First-principles data

With optB86b-vdW, we obtain for As1 S3 Zn1 (space group C2/m) (remark: doubtful: it includes the strain energy of another functional's geometry) a ΔHf of -0.32 eV atom⁻¹.
Calculations on Fe4 Nb1 (space group I4/mmm) with GGA-PBEsol yield a ΔHf of 0.01 eV atom⁻¹.
Calculations on Cu1 W1 (space group Pmmn) with SCAN+rVV10 (remark: doubtful: it includes the strain energy of another functional's geometry) yield a ΔHf of 0.36 eV atom⁻¹.
Calculations on Ti4GaSiC2 (space group P-6m2) with PET-OMat-S (machine-learned potential) yield a ΔHf of -0.80 eV atom⁻¹.
Calculations on AgZnSO4F (space group C2/c) with GGA-PBEsol yield a ΔHf of -1.35 eV atom⁻¹.
With N12, we obtain for NaAlSe2 (space group I-42d) a ΔHf of -0.91 eV atom⁻¹.
Calculations on Au1 Ni1 Zr2 (space group P4mm) with DFT-LDA (remark: doubtful: it includes the strain energy of another functional's geometry) yield a ΔHf of -0.42 eV atom⁻¹.
Calculations on Al1 As6 Ga2 In3 (space group C222) with mBEEF (remark: doubtful: it includes the strain energy of another functional's geometry) yield a ΔHf of -0.40 eV atom⁻¹.